First-principles data

[r2SCAN+rVV10] clean Si(111)-2×2 with adatoms, gain peak (mostly the Si-H stretch of SiH bonded to four Si) in the infrared difference spectrum (after less before, reacting groups only, field normal to the surface, 20 cm-1 line width) of the step PH3(g) → PH2* + H* (at an adatom and the nearest rest atom (bare Si and bare Si)), 1.5 nm² cell (remark: the product may have lower forms): harmonic wavenumber = 2127 cm-1
[PBEsol] amorphous SiO2 with a surface OH density of 4.1 nm⁻², band of the O-H stretch of hydrogen-bonded OH bonded to Si (one mode per cell) at the reacting site after the step O-H* + O-SiMe2(NMe2)* → (O)2SiMe2* + HNMe2 (earlier: SiMe2(NMe2)2 binds at O-H and loses NMe2 as HNMe2), cell area 1.5 nm² (remark: such values missed their lab check in r2SCAN+rVV10; one small patch, and a learned potential made the glass; the product may have lower forms): harmonic wavenumber = 3317 cm-1
[PBEsol at r2SCAN's lattice] beta-silicon nitride (P6_3/m), C_Si–Ti_Si, charge 0, Cs symmetry, local vibrational mode: the 2nd highest of 2, mostly of atoms other than the defect's C, in a phonon gap (remark: its lab check passed, but had no case like this; may lie within the host's longitudinal optical band): harmonic wavenumber = 772 cm-1
[PBEsol at r2SCAN's lattice] α-Al2O3 (R-3c), C on Al's site next to Ca on Al's site, charge -2, C1 symmetry, local vibrational mode: the 2nd highest of 2, mainly a stretch of O-C (remark: its lab check passed, but had no case like this): harmonic wavenumber = 982 cm-1
[r2SCAN+rVV10] aminated monoclinic HfO2(001), with 3.8 bridging NH2 and 3.8 bridging OH per nm², band of the symmetric N-H stretch of NH2 bonded to two Hf (4 modes per cell), cell area 1.1 nm² (remark: such values missed their lab check in r2SCAN+rVV10): harmonic wavenumber (intensity-weighted mean) = 3475 cm-1, anharmonic wavenumber (Morse estimate) = 3318 cm-1, harmonic wavenumber with D in place of H = 2513 cm-1